At the r2SCAN level, the Σ15 (5-12)[11-2] symmetric tilt grain boundary in rock-salt MgO shows a shortest distance between two magnesium atoms of 2.73 Å, a smallest Mg-O interatomic separation of 1.84 Å and a shortest distance between two oxygen atoms of 2.80 Å.